Simulation summary

HSE06 on r2SCAN+rVV10 geometries gives calcium-doped Zn₀.₆₇Mg₀.₃₃O, hexagonal BN-like polymorph with planarity enforced, 4.17% cation-site doping (stress-free, one quasi-random Zn30Mg16Ca2O48 cell) (remark: not checked against measurements) an energy relative to the wurtzite phase of 61.9 meV per formula unit.